Simulation summary

In3Te2 in R-3m by DFT (r2SCAN) → net magnetic moment 0.00 μB per atom
Li2MnSnSe4 in I-4 by DFT (r2SCAN) → net magnetic moment 0.00 μB per atom
NaBaSn2 in Pnma by r²SCAN+rVV10 → net magnetic moment 0.00 μB per atom
AgCd2AlSe4 in Pmn21 by hybrid DFT (HSE06) → net magnetic moment 0.00 μB per atom
Hf3Ga2 in P4/mbm by DFT (r2SCAN) (remark: the magnetic order is undecided) → net magnetic moment 0.00 μB per atom
Ti8CN7 in Fm-3m by DFT (r2SCAN) → net magnetic moment 0.00 μB per atom
Y5CuTe4 in I4/m by r²SCAN+rVV10 → net magnetic moment 0.00 μB per atom
Li2MnTi3O8 in P31c by r²SCAN+U (remark: the magnetic order is undecided) → net magnetic moment 0.36 μB per atom